Calculated properties

At the r2SCAN level, an O atom (bonded to 1 In, 1 Ga and 1 Zn; 3.66 Å from the defect) at an O vacancy (charge 0; the missing O was bonded to 1 Ga and 2 Zn; nearest metals Ga at 1.4 Å, Zn at 1.8 Å, Ga at 2.9 Å, Zn at 3.1 Å and Ga at 3.8 Å) in low-density non-crystalline InGaZnO4 (mass density 5.53 g/cm³) (remark: such values missed their lab check; a learned potential made the glass) shows a quadrupole coupling C_Q of ¹⁷O of 4.01 MHz and a field-gradient asymmetry η of 0.08.